First-principles data

WTaS2Se2 (#156), neutral interstitial F atom (F_i), 24-atom host supercell, chemical potentials taken from the elemental phases; PET-MAD-S 1.6 (machine-learned potential) (remark: doubtful: it includes the strain energy of another functional's geometry); E_f: -1.32 eV
Ga5InAs6 (#157), neutral In-on-Ga antisite (In_Ga) (site 2 of 2), 36-atom host supercell, chemical potentials taken from the elemental phases; GGA-PBEsol; E_f: 0.46 eV
Mg4TeO7 (#216), Ga dopant on a Mg site (Ga_Mg), site fraction 1/8; GGA-PBEsol (remark: doubtful); calculated maximum gap around the Fermi energy: 0.229 eV
ordered Si0.5Ge0.5O2 (#20); r²SCAN; highest Γ-point phonon frequency of the simulation cell: 1120 cm^-1; excess enthalpy over a mechanical mixture of P43212 SiO2 and P43212 GeO2: 11.66 meV per atom
D022 titanium trialuminide (100), 3.8 Å thick; EAM (force field); surface energy γ: 1.05 J/m²
Sn6Ge3Pb2Si (C2); PET-OMat-S (machine-learned potential); formation energy: 0.13 eV per atom
Pb7S6Se (#166); PET-OMat-S (machine-learned potential); elastic stiffness c44: 40.39 GPa; νH: 0.273
ZnMn (110) (#221), 10.4 Å thick; WC (remark: doubtful: it includes the strain energy of another functional's geometry); surface energy γ: 1.90 J/m²
2H-WSSe, isolated sheet, 2 ML; GGA-PBE (remark: doubtful); EA: 4.68 eV
Zn3Hg2CdSe6 (010) (#8), 12.7 Å thick; Stillinger-Weber (force field); surface energy γ: 0.69 J/m²
ZrHf2S6 (#12); PBE+D3(BJ) (remark: doubtful); conduction-band effective mass: 0.58 m_0
ordered In0.5Ga1.5O3 (#146); GGA-PBE; low-frequency dielectric constant: 16.2
BaCsI3 (010) (#62), 5.2 Å thick; r²SCAN; surface energy γ: 0.14 J/m²
Nb2TaHfC4 (#123), Sn dopant on a Ta site (Sn_Ta), site fraction 1/4; PET-OMAD-S (machine-learned potential); energy of substitution: 5.28 eV
L12 Ag3Au (Pm-3m), (111) surface, 9.6 Å film; PET-OMAD-S (machine-learned potential); surface energy γ: 0.99 J/m²
Li3FeF6 (P-31m); DFT-LDA; maximum atom-resolved spin moment: 3.875 μ_B
Nb2Ta2BC (10-10) (#164), 10.8 Å thick; rev-vdW-DF2; electronic DOS in a window of about ±0.2 eV centered on the Fermi energy: 0.710 states/eV per atom
ordered Sn0.5Ge0.5O2 (110) (#109), 9.4 Å thick; HSE06@PBE; EA: 6.28 eV
TaNbW2S8 (P1), Sc substituting for W (site 2 of 2), 1 in 4; PBE+D3(BJ); lattice parameter a: 3.278 Å; cell length b: 5.677 Å; unit cell dimension c: 12.42 Å; average of the 6 shortest interatomic distances from the doping site: 2.517 Å; relative change in mean atomic volume: 2.723 %
Si3C (P-4m2); MEAM (force field) (remark: doubtful: the cell and its end members may not have kept one structure); ΔH_mix from the Fd-3m end members C and Si: 175.9 meV per atom
ordered Ge0.5Si0.5CrSe3 (#146), isolated sheet, 2 ML; HSEsol (remark: doubtful); EA: 4.74 eV
PdNb2O3S3 (Cm), sheet, 1 layer; MACE-MPA-0 (machine-learned potential) (remark: doubtful: it includes the strain energy of another functional's geometry); formation energy: -1.28 eV per atom
FeSi-type osmium monosilicide, Co dopant on an Os site (Co_Os), 12.5% Co substitution; GGA-PBE; total magnetic moment per cell: 1 μ_B; maximum atom-resolved spin moment: 0.753 μ_B
PdTeSe (#12); GGA-PBE; shortest nearest-neighbor distance: 2.569 Å